AlFe6Ge (P4/mmm, #123)
functional: DFT-r2SCAN
mean formation energy of a set of vacancies: 0.98 eV

Al2Fe3Ge (P63/mmc, #194)
functional: DFT-r2SCAN
mean formation energy of a set of vacancies: 1.41 eV